monoclinic Na3CuTa4O12(010) surface in Pm by r2SCAN meta-GGA → specific surface energy 1.2 J m-2
tetragonal Ni4RhBe4Si(121) surface in P4/m, without spin polarization by r2SCAN meta-GGA → specific surface energy 2.1 J m-2
orthorhombic ordered In0.75Ga0.25N(010) surface in Pmn2_1 by r2SCAN meta-GGA → specific surface energy 1.5 J m-2
orthorhombic Lu2Ti4Ga3N3(110) surface in Cmcm by DFT (PBEsol) → specific surface energy 2.1 J m-2
orthorhombic TmNi2RuBe2(100) surface in Cmmm, without spin polarization by r2SCAN meta-GGA → specific surface energy 2.3 J m-2
trigonal CsK2LuNb2O8(0001) surface in P-3 by r2SCAN meta-GGA → specific surface energy 0.4 J m-2
monoclinic Ta2N3F(100) surface in P2_1 by r2SCAN meta-GGA → specific surface energy 1.1 J m-2
hexagonal CuBeAlSi2S7(10-10) surface in P6_1 by r2SCAN meta-GGA → specific surface energy 0.4 J m-2